[ωB97X-D3(BJ)] gaseous CoCp(NMe3), name: (cyclopentadienyl)(trimethylamine)cobalt: smallest cobalt–carbon internuclear separation (central atom to ligand) = 2.121 Å, longest centre–ligand distance r_max(Co–C) = 2.183 Å, distance between Co and N = 2.050 Å, θ(Cp-Co-N) = 151 deg
[HSE06 on r2SCAN geometries] a-In-Ga-O (cation ratio In:Ga = 1:5), O atom (bonded to 3 Ga; 2.88 Å from the defect) at an O vacancy with two H 4.0 and 5.8 Å away (charge +2; as one H on metal and a hydroxyl; the missing O was bonded to 3 Ga; the metals nearest to the vacant site are Ga at 2.1 Å, Ga at 2.2 Å, Ga at 2.6 Å, Ga at 2.8 Å and Ga at 3.0 Å) (remark: such values missed their lab check; a learned potential made the glass; includes a lasting rearrangement of the glass): electric quadrupole coupling constant C_Q of the O-17 nucleus = 6.84 MHz
[rev-vdW-DF2] the reaction Ru(dmpd)2* → Ru(CH3C(CH2)CHC(CH2)CH2)(dmpd)* + H* on Ru(10-15) precovered with 1.2 dmpd per nm², 1.69 nm² cell, dmpd: 2,4-dimethylpentadienyl (remark: this method missed its lab check on clean surfaces' barriers): saddle-point energy with respect to the gaseous reactant = -2.92 eV
[r2SCAN] monoclinic ZrO2 in P21/c, N on O's site next to Nb on Zr's site, in its lowest form at each charge (remark: the supercell may bias an open shell's anisotropy; not checked against measurements): formation energy shift per percent of tensile biaxial (001) strain, q = -1, at E_F = E_V = -4 meV/%, strain coefficient of the formation energy for uniaxial stress along [100], tension positive, charge state q = -1, E_F = VBM = -40 meV/%
[harmonic transition-state theory on optB88-vdW//rev-vdW-DF2] CCH2CHCC + O → CCHCHCC + OH reaction with all species adsorbed on Ir(100) (remark: the same calculation in rev-vdW-DF2 missed its lab check on barriers): log10 of the forward reaction rate per site in s⁻¹ at unit coverages and 200 °C = 0.8, log10 of the forward reaction rate per site in s⁻¹ at unit coverages and 300 °C = 3.0, log10 of the forward reaction rate per site in s⁻¹ at unit coverages and 400 °C = 4.5, log10 of the reverse rate coefficient in s⁻¹ per surface site at 300 °C, for unit coverages of the reacting species = 1.8
[r2SCAN+rVV10] polar orthorhombic (Pca21) HfO2 with Ho on 6.25% of the cation sites and compensating vacancies on 1.56% of the O sites, stress-free, one quasi-random Hf30Ho2O63 cell (remark: not checked against measurements): a lattice parameter = 5.245 Å, cell length b = 5.033 Å, unit-cell parameter c = 5.072 Å
[r2SCAN] InP, N_i center, most stable configuration on the diffusion path (remark: a rival form or path lies close; this method missed its lab check): V_rel (q = +1, E_F = VBM) = 15.5 Å³, relaxation volume at charge +1, Fermi level at the bottom of the conduction band = 29.2 Å³
[PBEsol] polar o-Hf0.5Zr0.5O2 with 12.5% of the cations replaced by Ti, Hf14Zr14Ti4O64 SQS supercell, one configuration, matched to the polar phase's (001) plane at +2% biaxial strain, own lowest-energy orientation (remark: not checked against measurements): shortest pseudocubic lattice parameter = 4.949 Å, median of the three pseudocubic lattice parameters = 5.092 Å, longest cell edge in the pseudocubic setting = 5.330 Å